wurtzite GaN (space group P63mc), Al on Ga's site next to interstitial Be, charge +2, Cs symmetry
functional: DFT (r2SCAN)
remark: further local modes may be missing
⟨d(Be–N)⟩ over 3 N neighbors of the defect Be: 1.673 angstrom
⟨d(Al–N)⟩ over 2 N neighbors of the defect Al: 1.843 angstrom
net spin magnetic moment: 0 μB